First-principles data

We ran HSE06 on r2SCAN geometries on an O atom (neighbours Ga at 1.79 Å (which has 4 O), In at 2.10 Å (5 O), In at 2.10 Å (5 O); 2.12 Å from the defect) at an O vacancy (charge +1; the missing O was bonded to 2 In, 1 Ga and 1 Zn; nearest metals Zn at 1.9 Å, In at 2.2 Å, Ga at 2.4 Å, In at 2.6 Å and Zn at 3.1 Å) in amorphous In-Ga-Zn oxide (In:Ga:Zn = 2:1:2) (remark: not checked against measurements; a learned potential made the glass; it may ionize in a larger cell; this form is never the stable one in HSE06) and found that its isotropic ¹⁷O hyperfine coupling is -55.7 MHz, its principal ¹⁷O hyperfine value (smallest in size) is -49.2 MHz, its principal ¹⁷O hyperfine value (middle in size) is -49.6 MHz and its principal ¹⁷O hyperfine value (largest in size) is -68.4 MHz. We ran LDA on r2SCAN+rVV10 geometries on a free-standing (001) film of 6 cation layers cut from polar orthorhombic (Pca21) ZrO2 (polar axis c, 1×2 cell, with 2 × (OH⁻ added on the positive face and H⁺ added on the negative face), doped with 1 Ti for Zr per 53 Å² cell, dopants in the outermost cation layer at the polarization's positive face) (remark: not checked against measurements) and found that its solution energy (taking up rutile TiO2 and giving off monoclinic ZrO2) is -0.658 eV per Ti.